Calculated properties

[transition-state theory on rev-vdW-DF2//r2SCAN+rVV10] amorphous HfO₂ with 6.7×10¹⁴ OH/cm², HfI4 adsorbed on a full inhibitor layer of (dimethylamino)trimethylsilane (bound by SiMe3(NMe2) + H* → SiC3H9* + C2H7N; 2.5 per nm²), 1.19 nm² of surface per supercell (remark: not checked against measurements; one patch of a glass that a learned potential made; with estimated vibrations): Arrhenius E_des for intact molecular desorption at 250 °C = 0.58 eV, log10 of the molecular desorption rate constant in s⁻¹ at 150 °C = 11.6, log10 of the molecular desorption rate constant in s⁻¹ at 250 °C = 13.0